compound; system; method; remark; result
amorphous InGaZnO4; O atom (of those within 4 Å) whose 1s level changes most at an O vacancy (charge 0); r2SCAN with half a core hole; "such values missed their lab check; a learned potential made the glass; some sites may ionize in a larger cell; some sites include a lasting rearrangement of the glass"; "shift of the centroid of the O K-edge absorption (relative to the same atom without the defect, mean over the 5 sites where it's bonded to 1 In, 1 Ga and 2 Zn) -0.32 eV; shift of the centroid of the O K-edge absorption (relative to the same atom without the defect, mean over the 4 sites where it's bonded to 1 In and 3 Zn) -0.36 eV"
Ti/C co-substituted B1-Al0.67Sc0.33N (Ti on 4.17% of cation sites, C on 4.17% of anion sites); stress-free, one quasi-random Al30Sc16Ti2C2N46 cell; PBEsol; the same calculation in r2SCAN+rVV10 missed its lab check; energy relative to the wurtzite phase 17.6 meV per formula unit
Mo(C2H5)Br3 adsorbed on Mo(110); -; rev-vdW-DF2; some starts fell apart, so it may be short-lived; "shortest bond from adsorbate Mo to surface Mo 2.55 Å; shortest bond from adsorbate Br to surface Mo 2.71 Å; shortest bond from adsorbate C to surface Mo 2.57 Å; longest Mo-Br bond length within the adsorbate 2.88 Å; longest Mo-C bond length within the adsorbate 2.57 Å; C-C bond length within the adsorbate 1.53 Å"
bcc elemental tantalum; Ta-vacancy-assisted migration of Ta-site Ni, path: the lowest for long-range travel; RPBE; -; migration barrier 1.27 eV
amorphous InGaZnO_x (In/Ga/Zn molar ratio 1/3/2); O atom (bonded to 2 Ga and 1 Zn at 1.84 to 1.92 Å) (the lower in coupling of 2 such), defect-free, quenched sample 5; r2SCAN with semicore states; "such values missed their lab check; a learned potential made the glass"; quadrupole coupling C_Q of ¹⁷O 4.78 MHz
hydroxylated monoclinic HfO2(-111), with 2.3 terminal OH and 2.3 bridging OH per nm²; "surface O atom (bonded to H and Hf, and to B of the adsorbate; 0.2 Å above the adsorbate-free surface's top heavy atom) beside reacted B2H6 (rearranged), coverage 0.76 per nm²"; r2SCAN ΔSCF on r2SCAN+rVV10 geometries; "its lab check passed, but had no case like this; other products may be lower"; "core-level O 1s binding energy (from the vacuum level of the adsorbate-free surface, calibrated to one measured line) 538.45 eV; core-level O 1s binding-energy shift (relative to the substrate's own line) 3.25 eV; initial-state part of the O 1s shift (relative to the substrate's own line) 1.72 eV; final-state (screening) part of the O 1s shift (relative to the substrate's own line) 1.53 eV"
amorphous SiOC (9 at.% C, no H, modeled as Si42C10O64); one He atom, at one cell's lowest site, centred 3.01 Å from the nearest atom of the undisturbed glass, closest contact He to O 3.01 Å, at rest; r2SCAN+rVV10; the glass is a bond-switching model; "Bader charge of He -0.01 e; largest displacement of an atom of the glass 0.02 Å; strain energy of the glass 0.00 eV"
gas-phase dissociative ionization e⁻ + InMeI2 → InI2 + CH3⁺ + 2 e⁻; -; PBE0-D3(BJ)//ωB97X-D3(BJ); not checked against measurements; thermochemical threshold energy at 0 K 12.39 eV